DFT results

formula	space group	functional	calculated Eg [eV]
KPt2Si2	I4/mmm, no. 139	DFT (r2SCAN)	0.0
Sr2TaMoO6	C2/m, no. 12	hybrid DFT (HSE06)	1.7